Simulation summary

Formula & Case & Method & net Bader charge on the Mg atom [e] & Summed ligand Bader charge [e] & Outward displacement of the Mg atom [angstrom] & Length of the shortest bond between Mg and a surface atom [angstrom] & Number of surface atoms still bonded to the Mg atom \\
\hline
MgCl2(10-14) & top Mg atom (originally bonded to 5 Cl) carrying 2 Me2amd (the surface has 2 Cl fewer; Me2amd = N,N'-dimethylacetamidinate), 1.56 nm² cell & r2SCAN+rVV10 & 1.74 & -1.69 & 0.53 & 2.53 & 3 \\